Simulation summary

CuMgZnF6 (P4_2nm)
functional: r2SCAN shifted to the HSE06 gap
onset of direct absorption at 1 per μm: 4.49 eV
computed onset above band gap: 0.00 eV
onset of direct absorption at 10 per μm: 6.13 eV
direct absorption at 589 nm: 0.00 per μm
efficiency of an ideal solar cell 0.5 μm thick by direct absorption: 0.0 %